Simulation summary

Pt (Fm-3m, no. 225), freestanding 0.68 nm thick membrane with (111) surface orientation, made, thickness: 3 atomic layers, adsorbate: H (ordered, top side only), coverage: 7.5 atoms/nm² | GGA-PBEsol (remark: not checked against measurements) | adsorption energy per H atom (against ½ H2, negative if bound, without zero-point energy): -0.68 eV